## baddeleyite-type hafnium dioxide, indium–hydrogen complex (In_Hf–H_i), lowest-energy configuration for each charge state
HSEsol results
remark: the supercell may bias an open shell's anisotropy; not checked against measurements
slope of the formation energy with tensile biaxial strain in the (001) plane (charge +1, Fermi level at the valence band top): -88 meV/%
slope of the formation energy with tensile strain under uniaxial stress along [100] (charge +1, Fermi level at the valence band top): -9 meV/%